{"compound": "monoclinic CsY5S8", "space_group": "#12", "method": "r2SCAN", "ΔE_f [eV/atom]": -2.36}
{"compound": "tetragonal Pb3CdSe4", "space_group": "#123", "method": "MACE-MPA-0 (machine-learned potential)", "ΔE_f [eV/atom]": -0.53}
{"compound": "monoclinic Mg2ZrSnN4", "space_group": "#10", "method": "AM05", "remark": "doubtful: it includes the strain energy of another functional's geometry", "ΔE_f [eV/atom]": -0.97}
{"compound": "orthorhombic Ta2Pd3Pt3", "space_group": "#47", "method": "SevenNet-0 (machine-learned potential)", "ΔE_f [eV/atom]": -0.63}
{"compound": "trigonal Ti2Si2WC5", "space_group": "#156", "method": "PET-OMat-S (machine-learned potential)", "ΔE_f [eV/atom]": 0.05}
{"compound": "Mg2YbWO6", "space_group": "R3", "method": "mBEEF", "remark": "doubtful: it includes the strain energy of another functional's geometry", "ΔE_f [eV/atom]": -2.95}
{"compound": "Mo2B", "space_group": "P-31m", "method": "HSE06", "remark": "doubtful: it includes the strain energy of another functional's geometry", "ΔE_f [eV/atom]": -0.13, "lab value": "Mo2B (tetragonal, I4/mcm): formation enthalpy -106.8 kJ/mol"}
{"compound": "trigonal Ca3Mg2Cu2As4", "space_group": "#164", "method": "PBEsol", "ΔE_f [eV/atom]": -0.87}
{"compound": "orthorhombic Ni2AgSn", "space_group": "#38", "method": "r2SCAN", "ΔE_f [eV/atom]": 0.07}
{"compound": "monoclinic Zr2Au4Zn3", "space_group": "#12", "method": "HSE06", "ΔE_f [eV/atom]": -0.40}
{"compound": "Hf3NiRh2", "space_group": "P4/mmm", "method": "optB86b-vdW", "ΔE_f [eV/atom]": -0.72}
{"compound": "cubic Rb2NbCl6", "space_group": "#225", "method": "rSCAN", "ΔE_f [eV/atom]": -1.89, "lab value": "formation enthalpy -1619 kJ/mol"}
{"compound": "Cs2AgAuS2", "space_group": "P-6m2", "method": "vdW-DF3-opt1", "ΔE_f [eV/atom]": -0.76}
{"compound": "orthorhombic Co9Cu5", "space_group": "#38", "method": "SevenNet-0 (machine-learned potential)", "ΔE_f [eV/atom]": 0.09}
{"compound": "tetragonal Nb2Ni", "space_group": "#129", "method": "HSE06", "remark": "doubtful: it includes the strain energy of another functional's geometry", "ΔE_f [eV/atom]": -0.08}
{"compound": "rhombohedral SrAl2ZrO6", "space_group": "#155", "method": "PBEsol", "ΔE_f [eV/atom]": -3.07}
{"compound": "monoclinic C5RuSe5", "space_group": "#15", "method": "SCAN+rVV10", "remark": "doubtful: it includes the strain energy of another functional's geometry", "ΔE_f [eV/atom]": 1.07}
{"compound": "orthorhombic In3B3N4P2", "space_group": "#38", "method": "r2SCAN+D3(BJ)", "ΔE_f [eV/atom]": -0.01}
{"compound": "orthorhombic RbGeCl3", "space_group": "#31", "method": "r2SCAN", "ΔE_f [eV/atom]": -1.41}
{"compound": "rhombohedral SrMg2Bi2O8", "space_group": "#148", "method": "r2SCAN", "ΔE_f [eV/atom]": -1.78}
{"compound": "tetragonal Zr2WAg", "space_group": "#123", "method": "N12", "ΔE_f [eV/atom]": 0.02}
{"compound": "cubic LaZn2In", "space_group": "#225", "method": "OFR2", "remark": "doubtful: it includes the strain energy of another functional's geometry", "ΔE_f [eV/atom]": -0.38}
{"compound": "cubic TiTaFeNi", "space_group": "#216", "method": "LDA", "ΔE_f [eV/atom]": -0.30}
{"compound": "Cu2Ti3O8", "space_group": "C2/m", "method": "HSE06", "remark": "doubtful: it includes the strain energy of another functional's geometry", "ΔE_f [eV/atom]": -2.41}